First-principles data

α-Al2O3 (space group R-3c), Ca on Al's site next to interstitial Cu, charge -1, spin 1/2, about C3 symmetry, nucleus: Cu with 6 O at 2.10 to 2.24 Å and 1 Al at 2.14 Å, part of the defect, 2.14 Å from the atom with the most spin by hybrid DFT (HSE06) (remark: transition-metal guests' couplings missed their lab check; this charge is never the stable one; much of the isotropic part may be the PAW potential's error; the orbital term is left out, and may be large) => principal value of A(⁶³Cu) closest to zero 1888 MHz, principal copper-63 hyperfine component of intermediate magnitude 1888 MHz, principal value of A(⁶³Cu) with the largest magnitude 2143 MHz, core-polarization contribution to the isotropic hyperfine coupling constant of ⁶³Cu 2.89 MHz
rutile GeO2 (space group P42/mnm), Cu on Ge's site, charge 0, spin 3/2, about Cs symmetry, nucleus: Cu with 6 O at 1.90 to 1.98 Å, part of the defect and with the most spin by hybrid DFT (HSE06) (remark: transition-metal guests' couplings missed their lab check; much of the isotropic part may be the PAW potential's error; the orbital term is left out, and may be large) => principal value of A(⁶³Cu) closest to zero -185 MHz, principal copper-63 hyperfine component of intermediate magnitude -192 MHz, principal value of A(⁶³Cu) with the largest magnitude -219 MHz, core-polarization contribution to the isotropic hyperfine coupling constant of ⁶³Cu -114 MHz